DFT results

We ran HISS on rhombohedral Hf<sub>8</sub>C<sub>5</sub>N<sub>3</sub> [R-3m] and found that its density of states within about 0.4 eV of the Fermi level is 0.157 states/eV per atom.
When monoclinic Pd<sub>2</sub>Rb<sub>3</sub>CsSe<sub>4</sub> [Cm] is calculated with GGA-PBEsol, the energy of formation is -0.89 eV/atom.
When a neutral Pb vacancy in rhombohedral SnCdPb<sub>2</sub>Se<sub>4</sub> [R-3m] (32-atom supercell) is calculated with HSE06, the theoretical gap between filled and empty levels is 0.337 eV.
We ran r²SCAN on a (111)-oriented slab of Mn<sub>3</sub>Sb (ca. 9 Å thick, outermost manganese exchanged for nickel) and found that its density of states within about 0.2 eV of the Fermi level is 0.820 states/eV per atom, its spin polarisation near the Fermi level is -17.62 % and its largest spin moment on one atom is 3.200 μB.
When neutral interstitial Ga in tetragonal GaHg<sub>2</sub>AgSe<sub>4</sub> [I-42m] (32-atom supercell) is calculated with HSE06, the theoretical widest gap near the Fermi level is 0.653 eV and the theoretical gap between filled and empty levels is 0.000 eV.
When monoclinic Bi<sub>2</sub>ScAgLi<sub>2</sub> [Cm] is calculated with GGA-PBEsol, the density is 7.655 g/cm³, the mean distance to the nearest neighbour is 2.837 Å, the mean distance from Li to its 7 nearest neighbours is 2.859 Å and the mean distance from Ag to its 7 nearest neighbours is 2.823 Å.
We ran LDA on a neutral Al vacancy (next to 4 Sb) in tetragonal Al<sub>5</sub>AsSb<sub>4</sub> [I-4] (40-atom supercell) (remark: doubtful: the moment doesn't fit the electron count, so bands are partly filled on this k-mesh) and found that its net spin moment of the cell is 0.634 μB and its largest spin moment on one atom is 0.041 μB.
When hexagonal ZnNb<sub>4</sub>C<sub>2</sub>P [P-6m2] is calculated with HSE06, the density of states within about 0.4 eV of the Fermi level is 0.248 states/eV per atom.
When the (11-20) facet of rhombohedral GaCuSr<sub>2</sub> [R3m] (d<sub>slab</sub> = 8.7 Å) is calculated with HSE06 (remark: doubtful: it includes the strain energy of another functional's geometry), the surface energy is 0.62 J/m2.
We ran HLE16 on a neutral Li vacancy in Li2HfBr6 [P-31m] (27-atom cell) and found that its net spin moment of the cell is 0.998 μB and its largest spin moment on one atom is 0.138 μB.
We ran r²SCAN on Zr6FeSi2 [P31m] and found that its density of states within about 0.4 eV of the Fermi level is 1.002 states/eV per atom.
We ran PET-OMat-S (machine-learned potential) on triclinic Co<sub>2</sub>Gd<sub>2</sub>B<sub>3</sub>C [P1] and found that its transverse speed of sound in a polycrystal is 2.790 km/s and its elastic Debye temperature is 391.0 K.